Calculated properties

orthorhombic RhGe(001), 9.7 Å film by r²SCAN+SOC => density of states within about 0.2 eV of the Fermi level 0.499 states/eV per atom
MnNbAs$_2$ (manganese niobium arsenide) (P-3m1), (11-20) surface, 6.8 Å film by PW91 => work function 4.54 eV
tetragonal FeTe (P4/nmm), 2D slab, 1 layer by DFT (LDA) => net magnetic moment 0.92 μB/atom
TiO$_2$ (titanium oxide), (001)-oriented slab, about 9 Å thick, with S for the outermost O by DFT-r2SCAN => calculated band gap 2.32 eV